Ba1 Ga1 Pd1, (110) film, about 10 Å thick, orientation given in the ordered crystal's axes, with strontium in place of the outermost barium; HSE06; vacuum work function 2.49 eV
Ge2 Si1 Sn1 Zr4 [Cm]; r2SCAN; heat of formation -0.78 eV atom⁻¹